| crystal | case | method | remark | segregation energy from the film center, negative if favorable [eV per Nd] |
|---|---|---|---|---|
| free-standing rutile (P42/mnm) TiO$_2$(110) slab with 6 cation layers | 2×1 cell, bare, 2 Nd on Ti sites and 1 O vacancy per 38 Å² cell, dopants in the outermost cation layer | one-shot HSE06 on r2SCAN+rVV10 orbitals and geometries | the same calculation in r2SCAN+rVV10 missed its lab check | -0.167 |